Simulation summary

| compound | space group | method | remark | result |
|---|---|---|---|---|
| BiScLi$_2$S$_4$ | C2/m | DFT (PBE) | - | lowest zone-centre optic mode frequency (negative when imaginary) 73.35 cm^-1 |
| ordered In$_{0.2}$Al$_{0.8}$P$_{0.6}$As$_{0.4}$ | Imm2 | MACE-MPA-0 (machine-learned potential) | - | lowest zone-centre optic mode frequency (negative when imaginary) 64.01 cm^-1 |
| TiMgO$_3$ | C2/m | rigid-ion Morse (force field) | doubtful: it relaxed to a cell whose proportions differ from the given one's by over 8% | lowest zone-centre optic mode frequency (negative when imaginary) 122.3 cm^-1 |
| InGaAlP3 | Cm | DFT (PBE) | - | lowest zone-centre optic mode frequency (negative when imaginary) 80.07 cm^-1; mean high-frequency relative permittivity 9.892; n$_∞$ (orientational average) 3.145 |
| ordered Sn$_{0.75}$Ge$_{0.25}$SSe | P3m1 | PET-OMat-S+D3(BJ) (machine-learned potential) | - | lowest zone-centre optic mode frequency (negative when imaginary) 65.00 cm^-1 |
| PdCoGeSi | P4mm | DFT (PBE) | - | lowest zone-centre optic mode frequency (negative when imaginary) 137.8 cm^-1 |
| Ga$_3$PAsSb | Imm2 | PET-OMAD-S (machine-learned potential) | - | lowest zone-centre optic mode frequency (negative when imaginary) 62.19 cm^-1 |
| TiNbGe2 | Cmmm | PET-OMAD-S (machine-learned potential) | - | lowest zone-centre optic mode frequency (negative when imaginary) -26.92 cm^-1 |
| PdNiAgIn2 | P3m1 | SevenNet-0 (machine-learned potential) | - | lowest zone-centre optic mode frequency (negative when imaginary) 66.48 cm^-1 |
| NiCoMn$_2$ | P4/mmm | MEAM (force field) | doubtful: it relaxed to a cell whose proportions differ from the given one's by over 8% | lowest zone-centre optic mode frequency (negative when imaginary) 175.3 cm^-1 |
| BaNi2PAs | I4mm | DFT (PBEsol) | - | lowest zone-centre optic mode frequency (negative when imaginary) 72.84 cm^-1 |
| LaBa$_2$SbO$_6$ | C2/m | MACE-MPA-0 (machine-learned potential) | - | lowest zone-centre optic mode frequency (negative when imaginary) 18.00 cm^-1 |
| NbTi$_3$N$_4$ | I4/mmm | PET-OMat-S (machine-learned potential) | - | lowest zone-centre optic mode frequency (negative when imaginary) 65.82 cm^-1 |
| Ni$_4$CoSi$_{10}$ | C2/m | MACE-MPA-0 (machine-learned potential) | - | lowest zone-centre optic mode frequency (negative when imaginary) 96.75 cm^-1 |
| AlNiCoTi | P4mm | DFT (PBEsol) | - | lowest zone-centre optic mode frequency (negative when imaginary) 158.8 cm^-1 |
| Pd$_2$PtFe$_3$ | P4/mmm | EAM (force field) | - | lowest zone-centre optic mode frequency (negative when imaginary) 71.27 cm^-1 |